DFT results

When GaEt3 adsorbed on dried amorphous SiO2, with strained, exposed Si and 1.4 free OH per nm² (coverage 0.69 per nm², reacted: split into GaC4H10 (on O) and C2H5 (on Si), 1 Ga-C bond opened) is calculated with ωB97M-V//r²SCAN+rVV10 (remark: the same calculation in r2SCAN+rVV10 missed its lab check; one small patch, and a learned potential made the glass; the surface is metastable, as it has a lower form; other products may be lower), the reactive adsorption energy from the gas (negative if exothermic) is -3.42 eV.
When hexafluoroacetylacetone (enol) adsorbed on bare amorphous InGaZnO4 (coverage 0.86 per nm², reacted: split into C5HO2F6 (on In and Zn) and H (on O), 1 O-H bond opened) is calculated with rev-vdW-DF2//r²SCAN+rVV10 (remark: not checked against measurements; one small patch, and a learned potential made the glass; other products may be lower), the reactive adsorption energy from the gas (negative if exothermic) is -2.02 eV.
We ran HSE06-D3//r²SCAN+rVV10 on H2S adsorbed on hydroxylated tetragonal SrTiO3(001), SrO-ended, with 3.3 OH that bridge two Sr and 3.3 lattice OH per nm² (coverage 0.83 per nm², reacted: split into SH (on Sr) and H (on O), 1 S-H bond opened) (remark: not checked against measurements; the real surface's reconstruction is left out; the surface is metastable, as it has a lower form; other products may be lower) and found that its reactive adsorption energy from the gas (negative if exothermic) is -1.48 eV.
When adsorbed SiH<sub>2</sub>I<sub>2</sub> on hydroxylated bixbyite-type Y<sub>2</sub>O<sub>3</sub>(111), 3.1 bridging OH/nm² (coverage 0.52 per nm², reacted: split into SiH2 (on O) and 2 × I (on Y), 2 I-Si bonds opened) is calculated with RPBE-D3//r²SCAN+rVV10 (remark: not checked against measurements; other products may be lower), the reactive adsorption energy from the gas (negative if exothermic) is -4.24 eV.
We ran RPBE-D3//r²SCAN+rVV10 on SiH<sub>3</sub>Cl adsorbate on a bare germanium (100) substrate, p(2×2) buckled-dimer surface (coverage 0.78 per nm², reacted: split into SiH3 (on Ge) and Cl (on Ge), 1 Si-Cl bond opened) (remark: the same calculation in r2SCAN+rVV10 missed its lab check; other products may be lower) and found that its reactive adsorption energy from the gas (negative if exothermic) is -1.16 eV.
When HF adsorbed on bare Ta(110) (coverage 0.81 per nm², reacted: split into F (on Ta) and H (on Ta), 1 F-H bond opened) is calculated with vdW-DF2 (remark: the same calculation in r2SCAN+rVV10 missed its lab check; other products may be lower), the reactive adsorption energy from the gas (negative if exothermic) is -2.87 eV.
When the ClF<sub>3</sub> adsorption complex on Si<sub>0.5</sub>Ge<sub>0.5</sub>(100)-(2x1) at an hydrogen coverage of one atom per dimer atom (coverage 0.82 per nm², reacted: split into Cl (on Si) and 3 × F (on Si), 3 Cl-F bonds opened) is calculated with rev-vdW-DF2//r²SCAN+rVV10 (remark: not checked against measurements; one random arrangement of the alloy; other products may be lower), the reactive adsorption energy from the gas (negative if exothermic) is -9.27 eV.
We ran rev-vdW-DF2 on HCl adsorbed on bare RuAl(110) (coverage 1.00 per nm², reacted: split into Cl (on Al and Ru) and H (on Ru), 1 Cl-H bond opened) (remark: the same calculation in r2SCAN+rVV10 missed its lab check; other products may be lower) and found that its reactive adsorption energy from the gas (negative if exothermic) is -2.12 eV.
When InMe3 adsorbed on bare cubic TaN(100), distorted (coverage 0.65 per nm², reacted: split into InCH3 (on Ta) and 2 × CH3 (on Ta), 2 In-C bonds opened) is calculated with r²SCAN+rVV10 (remark: this method missed its lab check; the thin slab distorts; the surface is metastable, as it has a lower form; other products may be lower), the reactive adsorption energy from the gas (negative if exothermic) is -2.88 eV.
We ran rev-vdW-DF2 on imidazole adsorbed on W(110), with half a layer of O in threefold hollows (2×1) (coverage 0.88 per nm², reacted: split into C3H3N2 (on W) and H (on W), 1 C-H bond opened) (remark: not checked against measurements; other products may be lower) and found that its reactive adsorption energy from the gas (negative if exothermic) is -2.19 eV.
We ran r²SCAN+rVV10 on SiMe3Cl adsorbed on bare anatase TiO2(101) (coverage 0.86 per nm², reacted: split into SiC3H9 (on O) and Cl (on Ti), 1 Si-Cl bond opened) (remark: not checked against measurements; other products may be lower) and found that its reactive adsorption energy from the gas (negative if exothermic) is -1.34 eV.
When Zr(NMe2)4 adsorbed on β-Si3N4(0001) with 6.0 F and 6.0 NH per nm² (coverage 0.67 per nm², reacted: split into ZrC6H18N3F (with F from the surface, unbound) and C2H6N (on Si), 1 Zr-N bond opened) is calculated with RPBE-D3//r²SCAN+rVV10 (remark: not checked against measurements; other products may be lower), the reactive adsorption energy from the gas (negative if exothermic) is -1.38 eV.
When CH<sub>2</sub> adsorbed on H-terminated Si(100)-(2×1) with one H per dimer atom (coverage 0.85 per nm², reacted: CH3 (with H from the surface, on Si)) is calculated with r²SCAN+rVV10 (remark: not checked against measurements; other products may be lower), the reactive adsorption energy from the gas (negative if exothermic) is -4.76 eV.
When AlMeCl2 adsorbed on bare Ru(0001) (coverage 0.99 per nm², reacted: split into AlCH3Cl (on Ru) and Cl (on Ru), 1 Al-Cl bond opened) is calculated with r²SCAN+rVV10 (remark: this method missed its lab check; counts from the monomer, though the vapour can be largely dimers; other products may be lower), the reactive adsorption energy from the gas (negative if exothermic) is -2.84 eV.
We ran r²SCAN+rVV10 on GaMe3 adsorbed on Ir(111), with a quarter layer of O in fcc hollows (2×2) (coverage 0.98 per nm², reacted: split into GaCH3 (on Ir) and 2 × CH3 (on Ir), 2 Ga-C bonds opened) (remark: not checked against measurements; other products may be lower) and found that its reactive adsorption energy from the gas (negative if exothermic) is -3.36 eV.
When PCl<sub>3</sub>/Cu(111), clean surface (coverage 1.14 per nm², reacted: split into P (on Cu) and 3 × Cl (on Cu), 3 P-Cl bonds opened) is calculated with r²SCAN+rVV10 (remark: this method missed its lab check; other products may be lower), the reactive adsorption energy from the gas (negative if exothermic) is -4.28 eV.
We ran r²SCAN+rVV10 on AlMe2Cl adsorbed on bare Re(0001) (coverage 0.95 per nm², reacted: split into AlC2H6 (on Re) and Cl (on Re), 1 Al-Cl bond opened) (remark: this method missed its lab check; counts from the monomer, though the vapour can be largely dimers; other products may be lower) and found that its reactive adsorption energy from the gas (negative if exothermic) is -2.37 eV.
We ran r²SCAN+rVV10 on Cl<sub>2</sub> on an initially clean (010) face of NiSi, orthorhombic Pnma cell, shortest axis b (coverage 0.89 per nm², reacted: split into 2 × Cl (on Si), 1 Cl-Cl bond opened) (remark: not checked against measurements; the thin slab distorts; the surface is metastable, as it has a lower form) and found that its reactive adsorption energy from the gas (negative if exothermic) is -5.19 eV.
When tBuCOOH adsorbed on amorphous HfO2 with 6.7 OH per nm² (coverage 0.84 per nm², reacted: split into C5H9O2 (on Hf) and H (on O), 1 O-H bond opened) is calculated with HSE06-D3//r²SCAN+rVV10 (remark: not checked against measurements; one small patch, and a learned potential made the glass; other products may be lower), the reactive adsorption energy from the gas (negative if exothermic) is -1.72 eV.
We ran rev-vdW-DF2//r²SCAN+rVV10 on XeF<sub>2</sub> adsorbed at the bare (0001) face of α-Al<sub>2</sub>O<sub>3</sub> (coverage 0.73 per nm², reacted: split into Xe (on Al) and 2 × F (on Al), 2 Xe-F bonds opened) (remark: not checked against measurements; other products may be lower) and found that its reactive adsorption energy from the gas (negative if exothermic) is -3.97 eV.
When InEt3 adsorbed on hydroxylated wurtzite ZnO(0001), with 5.6 bridging OH per nm² (coverage 0.92 per nm², reacted: split into InC4H10 (on O) and C2H5 (on Zn), 1 In-C bond opened) is calculated with r²SCAN+rVV10 (remark: not checked against measurements; the slab has an unscreened polarization field; other products may be lower), the reactive adsorption energy from the gas (negative if exothermic) is -2.49 eV.
When MoO2Cl2 adsorbed on bare rutile SnO2(110) (coverage 0.78 per nm², reacted: split into MoO2Cl (on O and Sn) and Cl (on Sn), 1 Mo-Cl bond opened) is calculated with ωB97M-V//r²SCAN+rVV10 (remark: not checked against measurements; depends on the slab's thickness; other products may be lower), the reactive adsorption energy from the gas (negative if exothermic) is -3.53 eV.
We ran ωB97M-V//r²SCAN+rVV10 on adsorbed HCl on hydroxylated bixbyite-type In<sub>2</sub>O<sub>3</sub>(111), 3.4 bridging OH/nm² (coverage 0.56 per nm², reacted: split into Cl (on In) and H (on O), 1 Cl-H bond opened) (remark: not checked against measurements; other products may be lower) and found that its reactive adsorption energy from the gas (negative if exothermic) is -1.97 eV.
When SiH3(NMe2) adsorbed on bare CoSi2(111), ending in a Si-Co-Si trilayer (coverage 0.91 per nm², reacted: split into SiC2H8N (on Co and Si) and H (on Co and Si), 1 Si-H bond opened) is calculated with vdW-DF2 (remark: not checked against measurements; other products may be lower), the reactive adsorption energy from the gas (negative if exothermic) is -0.97 eV.